{"formula": "AlCu2InO4", "sg": "P-3m1", "case": "-1.6% biaxial strain in the (0001) plane", "xc": "MACE-MPA-0+D3(BJ) (machine-learned potential)", "volume [Å³ per atom]": 11.7}